Simulation summary

compound & space group & theory & enthalpy of formation [eV/atom] \\
\hline
RhRu2Al3 & P4/mmm & LDA & -0.81 \\
ScNi2P2 & I4/mmm & PBEsol & -1.05 \\